Calculated properties

DFT-r2SCAN run on Tl2Cu6SeS3 [Cm] finished: m_h* (harmonic average over directions) = 0.568 m0, highest zone-center phonon frequency of the computed cell = 335.6 cm⁻¹, alloy formation enthalpy from the C2/m parent compounds TlCu3Se2 and TlCu3S2 = 3.285 meV per atom
DFT-r2SCAN run on CdHgMg2Te5Zn [Cm] finished: m_h* (harmonic average over directions) = 0.293 m0, G_VRH = 15.27 GPa, VRH Young's modulus = 40.69 GPa, polycrystalline Poisson's ratio ν (Hill average) = 0.333, polycrystalline longitudinal sound velocity = 3.384 km s⁻¹
DFT-PBEsol run on AlAsHRb [P3m1] (remark: doubtful) finished: m_h* (harmonic average over directions) = 0.459 m0
vdW-DF3-opt2 run on In2N2Zr [R-3m] finished: m_h* (harmonic average over directions) = 0.167 m0